Crystal  Space group  System  Theory  Remark  Result
SrCr7O12  Im-3  -  MACE-MPA-0 (machine-learned potential)  -  longitudinal wave velocity of the polycrystalline aggregate 7.173 km/s; polycrystalline transverse sound velocity 3.483 km/s; Debye temperature ΘD from the average sound velocity 532.2 K
CsFe2P2  I4/mmm  -  DFT (r2SCAN)  -  ΔHf -0.39 eV/atom
WMoSi4  P4/nmm, tetragonal  -  MACE-MPA-0 (machine-learned potential)  without LO-TO splitting  highest phonon wavenumber at q = 0 (without LO–TO splitting) 402 cm⁻¹
Cd2BaTl2Se4  C2/m, monoclinic  -  DFT (PBEsol)  -  K0 21 GPa
In3ScSr2O8  R-3m, rhombohedral  on the lattice of Sr2In3GaO8  DFT (r2SCAN)  -  me* 0.34 m_0
SnCdS2  Amm2, orthorhombic  -  rev-vdW-DF2  -  ΔHf -0.50 eV/atom
In2S2Te  R3m, rhombohedral  -1.5% uniaxial strain along [0001]  rev-vdW-DF2  -  average DOS within approximately ±0.2 eV of the Fermi level 0.280 states/eV per atom; strain energy 0.668 meV/atom; uniaxial stress (tension positive) -0.483 GPa
Hg5MgTe6  P3m1, trigonal  +1.5% uniaxial strain along [11-20]  DFT (r2SCAN)  -  mean atomic volume 35.5 Å³ per atom
Au4Pt4Zr  I4/mmm, tetragonal  -  DFT (r2SCAN)  -  cell parameter a 8.521 angstrom; length of lattice vector c 4.143 angstrom; crystallographic density Dx 18.32 g cm⁻³; mean NN distance 2.826 angstrom; minimum first-shell coordination distance d_min of Au 2.838 angstrom; largest Au–ligand distance in the first coordination shell 2.888 angstrom
PtFe7  I4/mmm, tetragonal  -  PBEsol+SOC  -  average DOS within approximately ±0.2 eV of the Fermi level 0.741 states/eV per atom; maximum local spin moment 2.599 Bohr magnetons; largest absolute orbital contribution to an atom's magnetic moment 0.095 Bohr magnetons
CrTaTi4C4  P3m1, trigonal  -  DFT-LDA  doubtful: it includes the strain energy of another functional's geometry  ΔHf -0.58 eV/atom
Cu3Ag5  I4mm, tetragonal  -  EAM (force field)  -  softest optical mode frequency at q = 0 (negative if unstable) 86.04 cm⁻¹
MgPbS2  Pmmn, orthorhombic  -  DFT (PBEsol)  -  me* 0.50 m_0
C6H16O14  P-1, triclinic  at 2 GPa  GW (G0W0@HSE06)  -  calculated electronic band gap 8.60 eV
PtSrH4  Immm, orthorhombic  +1.12% shear strain between [001] and [100]  HISS  -  calculated electronic band gap 2.85 eV
CuCaAsF  P4/nmm, tetragonal  +0.5% uniaxial strain along [100]  PET-OMat-S (machine-learned potential)  -  mean atomic volume 16.7 Å³ per atom